Simulation summary

1. TaRuLi₂O₆ in No. 7, u: 2.8, j: 0.0, bands: r2scan, kelvin: 600: r2SCAN+DMFT on the frontier bands at 600 K with U = 2.8 eV and J = 0 eV, paramagnetic persistent local magnetic moment along one axis in the paramagnetic state (frontier-band DMFT) 1 μB